DFT results

optB86b-vdW gives Bi substituting for Zn in orthorhombic ZnSiN2 (Pna21) (1 in 8) (remark: doubtful: it includes the strain energy of another functional's geometry) a substitution energy of 5.16 eV.

GGA-PBEsol predicts that a (001) film of Ti5Ru6As (about 13 Å thick (on the ordered crystal's own axes)) has a work function of 4.66 eV.

HSEsol predicts that the point defect Ga_{Zn} (14-fold site) in Zn₃FeY₄ (#123) (site fraction 1/12) (remark: doubtful) has a net spin moment of the cell of 8.656 μB.

r²SCAN+rVV10 predicts that Mn₆Nb₇ (#166) has a net magnetic moment of 0.83 μB/atom.

PET-OMat-S+D3(BJ) (machine-learned potential) predicts that Br substituting for S (site 2 of 4) in Hf3SnS4Se4 (P3m1) (1 in 12) has a substitution energy of 0.15 eV.

GGA-PBEsol gives Zn₃Ni₄Mn₂ (#12) a shortest distance between two atoms of 2.470 Å.

r²SCAN gives W2Co2NiRh (C2) a density of states within about 0.4 eV of the Fermi level of 1.007 states/eV per atom.

r²SCANh gives LaYO3 (R-3) a volume of 16.0 Å³/atom.

HSE gives a (001)-oriented SnSr₂ surface (#62) (5.0 Å slab) a computed band gap of 0.19 eV.

GGA-PBEsol gives Cr substituting for Ti in ramsdellite TiO2 (Pnma) (1 in 8) a net spin moment of the cell of 2 μB and a largest spin moment on one atom of 1.636 μB.

GGA-PBEsol gives Al₂BaO₄ (#40) a bulk modulus of 88 GPa.

PBEsol+DMFT gives Na substituting for Li (site 2 of 2) in Li2CoSnS4 (Pc) (1 in 8) a largest lasting moment of a d shell in the paramagnet of 2.785 μB and a largest instantaneous moment of a d shell of 2.834 μB.